DFT results

benzene adsorbed on 4H-SiC(0001), with one OH on each top Si atom, coverage 1.02 × 10¹⁴ cm⁻², molecular state by r2SCAN+rVV10 (remark: not checked against measurements; an idealized termination) => adsorption energy E<sub>ads</sub> (negative = exothermic) -0.45 eV
bare W(110) vs. β-Si<sub>3</sub>N<sub>4</sub>(0001) (6.0 nm⁻² OH, 6.0 nm⁻² NH), initial uptake of tetrakis(dimethylamido)hafnium after the inhibitor butanal (100 Pa; a layer with a one-molecule gap in each cell wherever it stays), at 10 Pa precursor by transition-state theory on r2SCAN+rVV10 (no better than guessing on published processes) (remark: this method missed its lab check on sticking probabilities; first steps on ideal surfaces, not a film's selectivity; the limits are for a further step that takes 1 s or no time; the slab has a lower form; this approach missed its lab check on selectivity; uptake on W(110) may be too high) => lower limit of log10 of the uptake rate on W(110) over that on hydroxylated Si<sub>3</sub>N<sub>4</sub> at 150 °C -4.1, lower limit of log10 of the uptake rate on W(110) over that on hydroxylated Si<sub>3</sub>N<sub>4</sub> at 250 °C -5.4, lower limit of log10 of the uptake rate on W(110) over that on hydroxylated Si<sub>3</sub>N<sub>4</sub> at 350 °C -6.1, log₁₀ of uptake rate on W(110) over hydroxylated Si<sub>3</sub>N<sub>4</sub> (upper limit, 150 °C) -1.2, log₁₀ of uptake rate on W(110) over hydroxylated Si<sub>3</sub>N<sub>4</sub> (upper limit, 250 °C) -3.0, log₁₀ of uptake rate on W(110) over hydroxylated Si<sub>3</sub>N<sub>4</sub> (upper limit, 350 °C) -4.2